First-principles data

Calculations on Mg3PdZn3Al2 (P-62m) with r2SCAN, for the best-conducting or the mean polarisation yield an energy of the lowest plasmon for the best-conducting or the mean polarisation of 12.51 eV.
Calculations on ZrNbSi (Pnma, No. 62) with r2SCAN, for the best-conducting or the mean polarisation yield an energy of the lowest plasmon for the best-conducting or the mean polarisation of 18.59 eV.
With r2SCAN, for the best-conducting or the mean polarisation, we obtain for Pd2ZnAl (Fm-3m, No. 225) an energy of the lowest plasmon for the best-conducting or the mean polarisation of 15.64 eV.
Calculations on PdPo3Te2 (P-3m1) with r2SCAN, for the best-conducting or the mean polarisation yield an energy of the lowest plasmon for the best-conducting or the mean polarisation of 5.34 eV.